Calculated properties

According to PET-MAD-S 1.6 (machine-learned potential), trigonal TaNb₂P₃ [P3m1, #156] has a minimum optical phonon frequency ω_min at the Γ point (imaginary modes negative) of -63.76 cm⁻¹.